Simulation summary

Q: What does BEEF-vdW on rescaled rev-vdW-DF2 geometries give for H substituting for one Ni atom at a depth of 4.3 Å in Al-terminated NiAl(100) (H relaxed to one side of the vacancy, including the energy of vacancy formation) (remark: the same calculation in rev-vdW-DF2 missed its lab check on pure metals; the clean slab may be magnetic; run without spin, though it may be magnetic)?
A: The E_sub(H_Ni), references ½ H₂ gas and FM solid Ni is 1.87 eV.